{"compound": "Zr3Ni2PdAl3 (0001)", "space_group": "P-62m", "system": "outermost layer Zr3Pd, subsurface Ni2Al3 and, on the other side, outermost layer Ni2Al3, subsurface Zr3Pd", "method": "r2SCAN", "mean surface energy [J/m²]": 2.06, "mean tensile surface stress averaged over directions [N/m]": 2.3}
{"compound": "DyIr2B2 (010)", "space_group": "Fddd", "system": "outermost layer B, subsurface DyIr2", "method": "r2SCAN", "outer atoms move out from slab middle (B) [Å]": -0.12}
{"compound": "half-Heusler zirconium nickel stannide", "system": "Sb dopant on a Sn site", "method": "HSE06", "remark": "further charges may be stable", "transition level above valence band (+1/0) [eV]": 0.57, "transition level below conduction band (+1/0) [eV]": 0.01}
{"compound": "CaZn2Sb2", "space_group": "P-3m1", "system": "Al dopant on a Zn site", "method": "r2SCAN+rVV10 with HSE06 band edges", "remark": "further charges may be stable", "transition level above valence band (+1/0) [eV]": 0.50, "transition level below conduction band (+1/0) [eV]": 0.01}